Calculations on Al4 Co2 Rh1 Ru1 (Pmm2, No. 25) (uniaxial strain ε = +1.6% along [010]) with GGA-PBEsol yield an atomic volume of 12.4 Å³/atom.
With GGA-PBEsol, we obtain for ordered LiIn0.5Ga0.5O2 (P2/m, No. 10) an atomic volume of 9.9 Å³/atom.
With PET-OMat-S (machine-learned potential), we obtain for ordered Sn0.75Ge0.25O2 (Immm, No. 71) an atomic volume of 11.9 Å³/atom.
With MACE-MPA-0 (machine-learned potential), we obtain for ordered Zr0.5Ti0.5Si (P21/m, No. 11) (under biaxial strain of +0.8% in the (001) plane) an atomic volume of 16.5 Å³/atom.
Calculations on ordered MoSe1.5Te0.5 (P3m1, No. 156) with PBE+D3(BJ) yield an atomic volume of 20.8 Å³/atom.
Calculations on O4 Ru1 Ti1 (P-421m, No. 113) (under biaxial strain of -1% in the (100) plane) with MACE-MPA-0 (machine-learned potential) yield an atomic volume of 10.8 Å³/atom.
Calculations on Al3 As5 In3 P1 (Cm, No. 8) (uniaxial strain ε = -4.5% along [001]) with PET-MAD-S 1.6 (machine-learned potential) yield an atomic volume of 24.5 Å³/atom.
With PET-OMat-S (machine-learned potential), we obtain for LaRhSn3 (I4mm) an atomic volume of 25.6 Å³/atom.
With GGA-PBEsol, we obtain for Al2 In1 Sb3 (P3m1, No. 156) (uniaxial strain ε = +1.5% along [1-100]) an atomic volume of 32.0 Å³/atom.
With GGA-PBE, we obtain for Au2 Cu1 (P-3m1, No. 164) an atomic volume of 16.2 Å³/atom.
Calculations on ordered Ga0.75Al0.25Sb0.5As0.5 (Cm, No. 8) with r2SCAN+D3(BJ) yield an atomic volume of 25.4 Å³/atom.
With rigid-ion Morse (force field), we obtain for Ca1 O2 Zn1 (R3m, No. 160) an atomic volume of 14.9 Å³/atom.